Calculated properties

Task: estimate the DFT-HSE06 result for O interstitial near the amorphous ZrO₂/amorphous SiO₂ interface (0.6 Å into the amorphous ZrO2 from interface 1, bonded to 2 O at charge +2, bonded to 2 Si + 1 Zr at charge -2) (remark: one site in one model; a metastable level; includes a wider rearrangement of the stack; the defect moves or rebonds away from this site; not converged with the cell's size; an unsure charge correction; its depth differs with its charge; this method missed its lab check).
Answer: thermodynamic transition level ε(-1/-2) relative to the valence band maximum of amorphous ZrO₂ 0.84 eV, energy from the -1/-2 transition level up to the amorphous ZrO₂ CBM 4.23 eV, thermodynamic transition level ε(-1/-2) relative to the valence band maximum of amorphous SiO₂ 1.60 eV and energy from the -1/-2 transition level up to the amorphous SiO₂ CBM 5.87 eV

Q: What does LAK ΔSCF on r2SCAN geometries give for an O atom (neighbours Ga at 1.83 Å (which has 4 O), Ga at 1.84 Å (4 O), In at 2.33 Å (4 O); 3.62 Å from the defect) at an O vacancy (charge 0; the missing O was bonded to 1 In, 1 Ga and 1 Zn; nearest metals Zn at 1.5 Å, In at 1.6 Å, Ga at 2.6 Å, Ga at 3.3 Å and In at 3.7 Å) in amorphous InGaZnO₄ quenched at 3 K/ps (remark: not checked against measurements; a learned potential made the glass)?
A: The ΔBE(O 1s) relative to the O mean in the defect-free film is 0.17 eV.

Q: What does rev-vdW-DF2 give for an adlayer of CH on Al-terminated Ni2Al3(10-11) (1.21 nm² cell) (remark: not checked against measurements; the surface itself rearranges)?
A: The mean energy of formation per adsorbate from CH₄(g) and H₂(g) at 9.9 per nm² is 1.21 eV and the mean energy of formation per adsorbate from CH₄(g) and H₂(g) at 10.8 per nm² is 1.36 eV.

Q: What does DFT-r2SCAN give for an In atom (bonded to 5 O; to 4 O without the defect; 2.53 Å from the defect) at an O vacancy holding two H (charge +2; as one H on metal and a hydroxyl; the missing O was bonded to 3 In; nearest metals In at 1.9 Å, In at 2.3 Å, In at 2.7 Å, Zn at 3.3 Å and Zn at 3.4 Å) in amorphous In-Zn oxide (In:Zn = 1:1) (remark: not checked against measurements; a learned potential made the glass; includes a lasting rearrangement of the glass; without the cell's charged background, about 0.2 eV higher per unit of positive charge; with the core hole its sign may differ)?
A: The initial-state contribution to the In 1s binding energy shift from the average over In atoms in the defect-free film is 0.47 eV and the initial-state In 1s core-level binding energy shift relative to the same atom in the defect-free structure is -0.01 eV.

Q: What does ωB97X-D3(BJ) give for the homogeneous gas reaction in which MoH(O)₂Cl and SiH₄ swap ligands to yield MoH₂(O)₂ and SiH₃Cl?
A: The length of the first reactant's molybdenum–chlorine bond undergoing reaction is 2.24 Å, the Mayer bond order in reactant 1 of the Mo–Cl bond involved in the reaction is 1.00, the Hirshfeld partial charge on the Mo atom of the first reactant is 0.86 e, the separation between the Si and H atoms of the second reactant's reacting bond is 1.48 Å, the BO_Mayer(Si–H) of the reacting bond in reactant 2 is 0.96 and the q(Si) (Hirshfeld, second reactant) is 0.29 e.

Task: estimate the G0W0@ωB97X-D3(BJ)//ωB97X-D3(BJ) result for gaseous Ta(NEt2)3 (name: tris(diethylamido)tantalum) (remark: not checked against measurements).
Answer: ionisation energy of occupied level 1, counted from the highest, degenerate levels grouped 4.8 eV, ionisation energy of occupied level 2, counted from the highest, degenerate levels grouped 7.9 eV, ionisation energy of occupied level 3, counted from the highest, degenerate levels grouped 8.5 eV, ionisation energy of occupied level 4, counted from the highest, degenerate levels grouped 10.9 eV, ionisation energy of occupied level 5, counted from the highest, degenerate levels grouped 11.0 eV and ionisation energy of occupied level 6, counted from the highest, degenerate levels grouped 11.1 eV

Task: estimate the DD-r2SCAN result for a Mn–N defect pair (Mn_Ga–Nᵢ) in wurtzite gallium nitride [P6₃mc] (in its lowest form at each charge) (remark: not checked against measurements).
Answer: relaxation volume of the defect with charge +1, electron chemical potential at the VBM 10.7 Å^3, relaxation volume of the defect with charge +1, electron chemical potential at the CBM 16.7 Å^3, strain derivative of the defect formation energy, dE_f/dε, for biaxial tension in the (001) plane, q = +1, EF at the VBM -319 meV/%, dE_f/dε for uniaxial stress ∥ [100] (ε > 0 in tension, q = +1, EF = E_VBM, min. over orientations) -141 meV/% and maximum strain derivative of the defect formation energy over orientations, uniaxial tension along [100], charge state +1, Fermi level at the VBM -72 meV/%

Task: estimate the RPBE on r2SCAN geometries result for amorphous Ta₇₅Si₂₅ with one Ta atom replaced by Re (mean over sites) (remark: not checked against measurements; a learned potential made the glass).
Answer: substitution energy with bulk Re and bulk Ta as reference states -0.38 eV

Q: What does DFT-r2SCAN give for the (1 0 0) surface of TiAl₃ (titanium trialuminide) [I4/mmm] (D022 structure, 15.3 Å slab, relaxed in the 1×1 cell, cut between atomic planes 1.91 Å apart, with Ti and Al outermost on both sides, for the Al atom 0.08 Å below the outermost atom) (remark: r2SCAN probably overstates the clean faces' magnetism)?
A: The outward relaxation relative to the bulk-terminated position is -0.04 Å, the magnitude of the lateral shift from the unrelaxed bulk position is 0.00 Å, the Bader effective charge Q is -0.13 e and the minimum Al-Ti distance is 2.688 Å.

Task: estimate the HSE06 on r2SCAN geometries result for an O atom (bonded to 3 Ga at 1.91 to 1.98 Å) in amorphous Ga2O3 (defect-free, quenched sample 6) (remark: such values missed their lab check; a learned potential made the glass).
Answer: oxygen-17 quadrupolar coupling C_Q 4.03 MHz

Q: What does HISS give for C on Si's site near the interface of nitrided SiO2 on the polar faces of 4H-SiC (3.9 Å into the 4H-SiC from interface 2, the C face, (000-1), of 4H-SiC against nitrided SiO2, at a site bonded to 4 C) (remark: one site in one model; the same calculation in HSE06 missed its lab check)?
A: The effective correlation energy U (negative for negative-U behavior), charge state 0 is 4.10 eV and the effective correlation energy U (negative for negative-U behavior), charge state -1 is -0.67 eV.

Q: What does PBEsol on r2SCAN geometries give for Ta impurity in Pd₂Si (palladium silicide) [P6̄2m] (rich limits set by the pure elements or spontaneous vacancies, ignoring other compounds) (remark: not checked against measurements)?
A: The Pd-rich equilibrium activation enthalpy of interstitial diffusion, with its most stable site as the zero of energy is 4.39 eV and the Si-rich equilibrium activation enthalpy of interstitial diffusion, with its most stable site as the zero of energy is 4.02 eV.

Q: What does DFT-r2SCAN give for polar orthorhombic (Pca21) Hf0.5Zr0.5O2 with Sr on 6.25% of the cation sites and Nb on 12.5% of the cation sites (stress-free, one quasi-random Hf13Zr13Nb4Sr2O64 cell, uniform polarization reversal through the tetragonal structure) (remark: not checked against measurements; probably an upper bound)?
A: The ΔEsw (switching barrier) is 36.3 meV per formula unit.

Task: estimate the DFT-PBEsol result for the densely packed, square-faceted A step on the (111) facet of Co (cobalt) [Fm3̄m] (unreconstructed, one layer high, from the vicinal (223) surface with terraces 9.9 Å wide).
Answer: E_step(unrelaxed) − E_step(relaxed) per step period 29 meV, excess broken bonds over the flat terrace per repeat unit of the step edge (bond length ≤ 2.94 Å) 2, repeat distance along the step 2.45 Å and height of the surface step 2.00 Å

Q: What does harmonic transition-state theory on rev-vdW-DF2 give for the CuI* → Cu* + I* step on aluminum-terminated θ-CuAl₂(001) carrying an extra 15.7 adsorbed Al per nm² (1.46 nm² cell) (remark: this method missed its lab check on clean surfaces' barriers; the surface itself rearranges; an adsorbed state may be short-lived)?
A: The log10 kb (s⁻¹ per site, unit coverages) at 300 °C is 10.5.

Task: estimate the DFT-PBEsol result for the iron impurity atom on the (111) facet of Pt (platinum) [Fm3̄m] (unreconstructed, with the B step (close-packed, with a triangular microfacet), on the vicinal (332) surface with terraces 12.8 Å wide, one Fe per 8.3 Å of step, with Fe as an adatom on the terrace, in an fcc hollow).
Answer: μ(Fe) 3.3 Bohr magnetons

Task: estimate the DD-r2SCAN result for La on Ca's site next to Na on Ca's site in CaF2 [Fm-3m] (in its lowest form at each charge) (remark: not checked against measurements).
Answer: Ω_rel at q = 0 10.8 Å^3, minimum dE_f/dε over defect orientations for biaxial tensile strain in the (001) plane, charge state 0 -95 meV/%, maximum dE_f/dε over defect orientations for biaxial tensile strain in the (001) plane, charge state 0 -84 meV/%, strain sensitivity of the defect formation energy under [110] uniaxial tensile stress, signed minimum over orientations (q = 0) -26 meV/% and strain derivative of the defect formation energy for uniaxial stress along [110] (tensile strain positive), charge state 0, maximum over defect orientations -20 meV/%

Task: estimate the binary-encounter-Bethe (BEB) theory on G0W0 levels//ωB97X-D3(BJ) result for gaseous NbO2 (name: niobium dioxide) (remark: not checked against measurements).
Answer: k_ion (Maxwellian electrons, kBT = 2 eV) 4.1e-16 m³/s, k_ion (Maxwellian electrons, kBT = 3 eV) 2.6e-15 m³/s, k_ion (Maxwellian electrons, kBT = 5 eV) 1.4e-14 m³/s and k_ion (Maxwellian electrons, kBT = 10 eV) 6.4e-14 m³/s

Q: What does HSE06 + one-dimensional multiphonon theory give for a La–vacancy defect pair (LaZr–VO) in HfZrO₄ (HZO) [Pc] (on the O site with 1 Hf + 2 Zr neighbours at a mean 2.11 Å, net spin 0 μB at charge +1 and 1 μB at charge 0) (remark: from an extrapolated curve; near or past the s-wave limit, so it only shows fast capture; such values missed their lab check badly, and real capture can be far faster)?
A: The direct nonradiative multiphonon electron capture cross section at T = 300 K, initial charge state +1 is 1.3e-14 cm², the direct nonradiative multiphonon electron capture cross section at T = 150 K, initial charge state +1 is 1.5e-14 cm², the direct nonradiative multiphonon electron capture cross section at T = 450 K, initial charge state +1 is 1.2e-14 cm², the electron trapping coefficient at 300 K via direct multiphonon emission, trap charge state +1 prior to capture is 1.1e-07 cm³/s and the activation energy of the electron capture cross-section near 300 K, charge state +1 is 0.00 eV.

Q: What does DFT-HSE06 give for a C–Si defect pair (CN–SiAl) in wurtzite aluminum nitride [P6₃mc] (charge +1, spin 1/2, about Cs symmetry, nucleus: N with 4 Al at 1.87 to 1.93 Å, 3.07 Å from the atom with the most spin)?
A: The p-orbital spin population in the atom's PAW sphere is 0.047 electrons.

Q: What does r2SCAN+rVV10 give for the ligand transfer F* + Al(C2H5)3 → C2H5* + AlF(C2H5)2, which hands C2H5 to a top Zr atom (originally bonded to 6 F) on β-phase ZrF₄(1̄11) (1.80 nm² cell)?
A: The difference in zero-point energy between the transition state and the adsorbed state (TS minus adsorbed) is -0.02 eV, the zero-point energy correction to the transition-state energy, relative to the separated reactants is 0.01 eV, the ZPVE correction to the adsorption energy before reaction is 0.03 eV and the ZPE correction to the reaction energy (separated reactants → separated products) is 0.00 eV.

Q: What does DFT-r2SCAN give for P substituting for Si at the Si core of an intrinsic (vacancy-type) Frank partial in SiC (silicon carbide) [P6₃mc] (4H polytype, Burgers vector 1/4[0001], line along ⟨11-20⟩, fault plane (0001), lowest core structure found, one defect per 12.3 Å of line)?
A: The distance between P and its closest neighboring atom at the core, charge +1 is 1.81 Å, the q_Löwdin(P) at the dislocation core, defect charge q = +1 is 0.93 e, the distance r from the core center, most stable site, charge state +1 is 2.7 Å and the percentage excess in Voronoi volume, in the pristine core, at its preferred site in charge state +1 is 15.4 %.

Q: What does DFT-r2SCAN give for an In atom (bonded to 5 O; to 6 O without the defect; 2.64 Å from the defect) at an O vacancy (charge +2; the missing O was bonded to 3 In; nearest metals In at 2.2 Å, In at 2.4 Å, In at 2.6 Å, In at 3.0 Å and In at 3.4 Å) in am-In₂O₃ (remark: not checked against measurements; a learned potential made the glass; without the cell's charged background, about 0.2 eV higher per unit of positive charge; with the core hole its sign may differ)?
A: The initial-state contribution to the In 1s binding energy shift from the average over In atoms in the defect-free film is -0.19 eV and the initial-state In 1s core-level binding energy shift relative to the same atom in the defect-free structure is -0.11 eV.

Task: estimate the rev-vdW-DF2 result for Si3H8 adsorbed on Ru/Si-terminated CsCl-type RuSi(110) precovered with 2.1 tmm per nm² (0.97 nm² cell, tmm: trimethylenemethane) (remark: this method missed its lab check on clean surfaces; an adsorbate has partly split; it may split as it lands).
Answer: surface binding energy of the adsorbate, Eb (negative if bound) -3.60 eV and E_ads − E_ads(clean surface), positive if weaker 0.26 eV

Q: What does DD-PBE0 on HSE06 geometries give for a Hg substitutional on Al (HgAl) in α-aluminum oxide (charge +1, spin 1, about C3 symmetry, nucleus: Al with 6 O at 1.84 to 1.98 Å, 3.27 Å from the atom with the most spin, mean of 3 alike) (remark: the isotropic part lacks core polarization)?
A: The ²⁷Al isotropic hyperfine coupling constant is -3.58 MHz and the ²⁷Al anisotropic hyperfine constant b (A∥ = a + 2b) is 0.34 MHz.

Q: What does ωB97M-V/C-PCM//B3LYP-D4 give for the splitting of Sn(OH)₃-OSn(OH)₃ (model cluster for SnO₂) at its Sn–O bond by aqueous HF with two etchant molecules taking part (3 further explicit waters, etchant at 1 mol/L, its parts already together, a path on which the metal first binds the new group) (remark: this method missed its lab check; includes the metal's uptake of water; the metal may hold too few waters; forms with a further bridge, which can be much lower, were left out)?
A: The ΔG‡ of TS2 (Sn–F bond making with H transfer, 25 °C) measured from the separated reactants is -115.1 kJ/mol.

Task: estimate the transition-state theory on HSE06//r2SCAN+rVV10 with r2SCAN+rVV10's prefactor result for a lone Na adatom on pristine Si(100) (asymmetric dimers, p(2×2) periodicity) (remark: the same calculation in r2SCAN+rVV10 missed its lab check on barriers; probably depends on the cell's size; the prefactor is assumed, and may be tenfold off).
Answer: hopping rate per path in the easiest direction at 25 °C 1.9e+09 s⁻¹, hopping rate per path in the easiest direction at 100 °C 7.1e+09 s⁻¹ and hopping rate per path in the easiest direction at 250 °C 3.1e+10 s⁻¹

Task: estimate the RPBE result for a single In adatom on Ir(100) (remark: the same calculation in r2SCAN+rVV10 missed its lab check on metal adatoms).
Answer: adatom adsorption energy, E_ads = E(slab+atom) − E(slab) − E(atom) -3.526 eV

Task: estimate the CCSD(T)//ωB97X-D3(BJ) result for the gas-phase dissociative ionization e⁻ + Rh(allyl)(CO)2 → Rh(allyl)(CO)⁺ + CO + 2 e⁻ (remark: not checked against measurements).
Answer: 0 K thermochemical threshold energy 9.40 eV

Q: What does RPBE at r2SCAN's lattice give for a Mg–Si defect pair (MgZr–SiZr) in monoclinic zirconium dioxide [P2₁/c] (charge -2, C1 symmetry, local vibrational mode: the 2nd highest of 3, mainly a stretch of O-Si) (remark: its lab check passed, but had no case like this; the structure may be metastable in r2SCAN)?
A: The wave number within the harmonic approximation is 878 cm^-1.

Task: estimate the DFT-r2SCAN result for an O vacancy near the a-Al₂O₃/ZnO(112̄0) interface (2.3 Å into the amorphous Al2O3 from interface 2, at a site bonded to 3 Al, Fermi level at the VBM of ZnO, against O2 molecules) (remark: one site in one model; not converged with the cell's size; not checked against measurements).
Answer: formation energy (q = +1) 4.14 eV and formation energy (q = 0) 5.98 eV

Q: What does PBE0-D3(BJ)//ωB97X-D3(BJ) give for an intermediate of the gas-phase ligand exchange Co(EtCp)2 + AlH3 → CoH(EtCp) + AlH2(EtCp) (doublet, with both the old and the new bonds) (remark: not checked against measurements)?
A: The 298 K enthalpy referenced to the isolated reactants is -74.4 kJ/mol.